First-principles data

Within DFT (LDA), BiC2Ta [R3m] is found to have an average electron effective mass of 0.57 m₀.